- asymmetric CSL boundary of fcc Cu with an O interstitial, Σ75, 52.2°, (3 -4 0)/(2 -11 10), rank 69 among 96 sites, lowest MLIP energy first, solute density 1.04 nm⁻²: RPBE (remark: not checked against measurements; it moved off that site as it relaxed) segregation energy relative to the most stable bulk Cu site (negative = bound) -0.46 eV